- Ir2Pd2GeSi (space group P3m1), (11-20) surface, 8.2 Å film: LDA theoretical VBM–CBM gap 0.00 eV
- Mg1 O2 Zn1 (space group C2/m, no. 12), neutral vacancy on the magnesium sublattice, 48-atom supercell, elemental reference states: PET-OMat-S (machine-learned potential) defect formation energy 6.77 eV
- CsCl-type TiCo, (110) face, 8.4 Å thick film: r²SCAN (remark: doubtful) magnetization M 0.16 μB per atom
- B1 Ga1 Sb2 (space group P3m1, no. 156), gallium-site lead, dopant: Pb, 25%: GGA-PBEsol average distance from the dopant site to its 4 nearest neighbors 3.000 Å, ΔV_atom/V_atom -0.539 %
- CsGaS2-mC16, neutral vacancy on the sulfur sublattice, supercell size: 32 atoms: PBE0@PBE theoretical width of the largest electronic gap close to E_F 3.737 eV, theoretical E_LUMO − E_HOMO 3.737 eV
- CuPt-ordered GaAlAs2, (11-20) face, 8.0 Å thick film: HSE06@PBE VBM depth below vacuum 5.52 eV
- tetragonal WB, (110) face, 4.4 Å thick film: GGA-PBE nearest-neighbor distance averaged over all atoms 2.043 Å, distance between the top and bottom atomic planes of the slab 2.756 Å, minimum atomic pair distance r_min 1.797 Å
- Pd1 Pt1 Si2 (space group Pmn21, no. 31), (100) face, 3.6 Å thick film: GGA-PBE specific surface energy 1.13 J/m2
- BaSrF4 (space group R-3m), (11-20) surface, 6.4 Å film: LDA specific surface energy 0.71 J/m2
- Ga2 Se1 Te1 (space group P-3m1, no. 164), free-standing 2D crystal, 3 layers thick: PBE+D3 (remark: doubtful) VBM depth below vacuum 5.18 eV
- O2 Si1 (space group Cc, no. 9), (010) face, 4.4 Å thick film: LDA (remark: doubtful: it includes the strain energy of another functional's geometry) specific surface energy 0.64 J/m2; vs experiment: O2 Si1 (amorphous): mean surface energy = 0.26 J/m² (siloxane (Si-O-Si) surface)
- C1 N1 Nb2 (space group P-3m1, no. 164), (10-10) face, 10.4 Å thick film: PET-MAD-S 1.6 (machine-learned potential) specific surface energy 2.53 J/m2
- Cu2InScO4 (space group P-3m1), (11-20) surface, 8.3 Å film: GGA-PBE nearest-neighbor distance averaged over all atoms 1.906 Å, distance between the top and bottom atomic planes of the slab 6.762 Å, minimum atomic pair distance r_min 1.832 Å
- BaSrTiO4 (space group I4mm), neutral Ba vacancy, 35-atom cell: r²SCAN net spin magnetisation per cell 2 Bohr magnetons, largest local magnetic moment (spin contribution) 0.160 Bohr magnetons
- As1 Ca1 Hg1 (space group P-62m, no. 189): GGA-PBE formation energy per atom -0.62 eV/atom
- In1 Li1 Te2 (space group P3m1, no. 156), (11-20) face, 11.3 Å thick film: r²SCAN VBM depth below vacuum 5.61 eV